Computed values

Within r2SCAN molecular dynamics, the recoil ejection of AlCl from the surface of initially adsorbate-free Al(111) slab with Cl added at an areal density of 14.5 nm⁻² (kick along the outward normal to the group fragment of 1 Al and 1 Cl as a whole with ligands that it shared with its neighbours, which has 8 Al-Al and 1 Cl-Al bonds to the surface and whose Al lies 5.68 Å below the highest atom, 0.83 nm² cell at 0 K, one trajectory after a recoil of 11.31 eV, the departing fragment being the kicked atoms with any ligands that hung on them, less any that have broken away) is found to have a spin moment integrated in the departing fragment's atomic spheres at 8.97 fs of 0.00 Bohr magnetons, a spin moment integrated in the departing fragment's atomic spheres at 18.46 fs of 0.00 Bohr magnetons, a spin moment integrated in the departing fragment's atomic spheres at 28.52 fs of 0.00 Bohr magnetons, a spin moment integrated in the departing fragment's atomic spheres at 41.18 fs of 0.00 Bohr magnetons, a spin moment integrated in the departing fragment's atomic spheres at 59.81 fs of 0.00 Bohr magnetons and a spin moment integrated in the departing fragment's atomic spheres at 83.73 fs of 0.00 Bohr magnetons.

The recoil ejection of Hf from the surface of pristine (-111) facet of m-HfO$_{2}$ (kick along the outward normal to the Hf atom, which has 6 Hf-O bonds to the surface and lies 0.91 Å below the highest atom, 1.31 nm² cell at 0 K, one trajectory after a recoil of 17.38 eV, the departing fragment being the kicked atoms with any ligands that hung on them, less any that have broken away) was studied in r2SCAN molecular dynamics, where its spin moment integrated in the departing fragment's atomic spheres at 13.65 fs equals 0.00 Bohr magnetons, its spin moment integrated in the departing fragment's atomic spheres at 25.26 fs equals 0.00 Bohr magnetons, its spin moment integrated in the departing fragment's atomic spheres at 41.1 fs equals 0.00 Bohr magnetons, its spin moment integrated in the departing fragment's atomic spheres at 58.99 fs equals 0.00 Bohr magnetons, its spin moment integrated in the departing fragment's atomic spheres at 78.66 fs equals 0.00 Bohr magnetons and its spin moment integrated in the departing fragment's atomic spheres at 108.3 fs equals 0.00 Bohr magnetons.

Within r2SCAN molecular dynamics, the recoil ejection of AlF from the surface of fluorinated α-Al$_{2}$O$_{3}$(0001) (15.3 bridging F nm⁻²) (outward-normal kick to the whole AlF group incl. shared ligands, 3 Al-O, 2 Al-F and 1 F-Al bonds to the surface, Al 0.84 Å below the highest atom, 1.37 nm² cell, 0 K, one trajectory, 7.416 eV recoil, departing fragment = kicked atoms plus ligands that stayed on them, minus any that broke away) (remark: may be off, as the trajectory didn't conserve energy well) is found to have a spin moment integrated in the departing fragment's atomic spheres at 9.66 fs of 0.00 Bohr magnetons, a spin moment integrated in the departing fragment's atomic spheres at 23.48 fs of 0.00 Bohr magnetons, a spin moment integrated in the departing fragment's atomic spheres at 39.44 fs of 0.00 Bohr magnetons, a spin moment integrated in the departing fragment's atomic spheres at 59.3 fs of 0.00 Bohr magnetons, a spin moment integrated in the departing fragment's atomic spheres at 77.01 fs of 0.00 Bohr magnetons and a spin moment integrated in the departing fragment's atomic spheres at 106.74 fs of 0.00 Bohr magnetons.

The recoil ejection of InF from the surface of initially bare amorphous InGaZnO$_{4}$ surface modified by 3.4 added HF per nm² (13.99 eV recoil of InF as a whole along the outward surface normal, 4 In-O bonds to the surface, In 1.92 Å below the highest atom, 1.16 nm² cell, 0 K, single trajectory, departing fragment = kicked atoms plus any ligands still attached, minus any atoms that broke away) was studied in r2SCAN molecular dynamics (remark: a learned potential made the glass), where its spin moment integrated in the departing fragment's atomic spheres at 11.8 fs equals 0.00 Bohr magnetons, its spin moment integrated in the departing fragment's atomic spheres at 23.8 fs equals 0.00 Bohr magnetons, its spin moment integrated in the departing fragment's atomic spheres at 37.3 fs equals 0.00 Bohr magnetons, its spin moment integrated in the departing fragment's atomic spheres at 53.8 fs equals 0.00 Bohr magnetons, its spin moment integrated in the departing fragment's atomic spheres at 70.3 fs equals 0.19 Bohr magnetons and its spin moment integrated in the departing fragment's atomic spheres at 92.8 fs equals 0.30 Bohr magnetons.